Simulation summary

Formula & Space group & Case & Theory & Result \\
\hline
ordered Mg$_{0.5}$Zn$_{0.5}$S (010) & Pmc2$_1$, No. 26 & 20.3 Å thick & HSE & electron affinity (EA) 3.0 eV \\
Cu$_4$Au$_5$Pd & Cmmm, No. 65 & - & GGA-PBEsol & mean density of states in a window of roughly ±0.4 eV centred on E$_F$ 0.280 states/eV per atom; Hill-averaged shear modulus G$_H$ 45.31 GPa; VRH Young's modulus 125.1 GPa; highest zone-center phonon frequency of the computed cell 216.6 1/cm; mixing enthalpy with respect to I4/mmm Au$_3$Cu$_2$ and I4/mmm Pd$_3$Cu$_2$ -27.59 meV per atom; Poisson's ratio (Hill) 0.381 \\
CaBa$_2$S$_3$ (100) & Immm, No. 71 & 8.6 Å thick & r²SCAN & surface energy γ 0.8 J/m^2 \\
Ga$_2$HfY$_2$ (100) & P4/mbm, No. 127 & 18.2 Å thick & r²SCAN & work function Φ 3.2 eV \\